Calculated properties

crystal & case & method & remark & minimum in-plane principal strain applied to the electrode to match the film (positive for tension) [%] & higher principal misfit strain in the electrode fitted to the film (+ tensile, − compressive) [%] \\
\hline
short-circuited Pd(001)/PbZr$_{0.5}$Ti$_{0.5}$O$_{3}$(001)/Pd(001) capacitor with a tetragonal P4mm film & N = 17 cation layers, PbO terminating layer, chemically ordered alloy, fcc Pd in-plane strained to the film, one domain & r2SCAN+rVV10 & not checked against measurements & 2.3 & 2.3 \\
(001)-oriented ferroelectric PbZr$_{0.5}$Ti$_{0.5}$O$_{3}$ film (P4mm) sandwiched between short-circuited TiN(001) electrodes & 17 cation planes thick, ending in PbO, ordered alloy, rock-salt TiN strained to fit the film, abrupt single-domain model & r2SCAN+rVV10 & not checked against measurements & -5.5 & -5.5 \\
a shorted capacitor of tetragonal (P4mm) PbTiO3 (001) between Au(001) electrodes & 17 cation planes thick, ending in PbO, fcc Au strained to fit the film, abrupt single-domain model & r2SCAN+rVV10 & not checked against measurements & -5.7 & -5.7 \\